We ran r²SCAN on TaNb₂Mo₈ (space group C2/m, monoclinic) (+2% biaxial strain in the (001) plane) and found that its DOS near EF (about ±0.4 eV) is 0.506 states/eV per atom, its elastic strain energy is 13.77 meV atom⁻¹ and its average in-plane stress (tensile positive) is 6.865 GPa.
We ran PET-OMat-S (machine-learned potential) on La₃PdGa₅ (space group P-62m, hexagonal) and found that its isotropic shear modulus μ (Hill approximation) is 30.02 GPa, its Hill Young's modulus EH is 77.51 GPa, its elastic tensor component C11 is 82.35 GPa, its elastic tensor component C12 is 44.70 GPa, its elastic tensor component C13 is 48.49 GPa and its elastic tensor component C33 is 115.8 GPa.
We ran PET-OMat-S (machine-learned potential) on MgYPd (space group Pnma, orthorhombic) and found that its formation enthalpy is -0.68 eV per atom.
We ran r2SCAN+D3(BJ) on C₁₂H₁₆Cl₂AuN₄O₂ (space group P-1, triclinic) (-1.6% biaxial strain in the (001) plane) (remark: doubtful: the average over energy may be far from the value at the Fermi level itself, and can even change the other way) and found that its DOS near EF (about ±0.4 eV) is 0.073 states/eV per atom.
We ran PBEsol on Ga₂Sb₄N₃P₃ (space group P3m1, trigonal) and found that its theoretical bandgap is 0.00 eV.
When BaSbO₃ (space group C2/m, monoclinic) (+1.5% uniaxial strain along [001]) is calculated with HSE06, the length of lattice vector a is 10.38 angstrom, the unit-cell parameter b is 5.946 angstrom, the lattice constant c is 6.091 angstrom, the ρ_calc is 6.692 g/cm^3, the mean nearest-neighbor separation is 2.189 angstrom and the minimum first-shell distance around Sb is 2.004 angstrom.
We ran r2SCAN+rVV10 on GaBN₂ (space group Aem2, orthorhombic) and found that its theoretical minimum direct band gap is 3.704 eV.
We ran PBEsol on CoAuAg₄Sn₆ (space group P-3m1, trigonal) (on the lattice of CoAuCu4Sn6) and found that its DOS near EF (about ±0.4 eV) is 0.390 states/eV per atom.